Computed values

compound; space group; functional; calculated E_gap [eV]
La2RhRuO8; P-1; HSE; 1.28
PdPt2F9; C2; HSE; 1.08
C14H16O8S; P2_1; HSE; 5.02
Ca2MnRuO6; C2/m; HSE; 1.06
CH4BaN6O4; P-1; HSE; 4.27
Rh2AuGa; P4/mmm; HSE; 0.00
PbNi(SeO3)2; Cmc2_1; HSE; 4.82
CaAuF6; P-1; r²SCAN; 1.14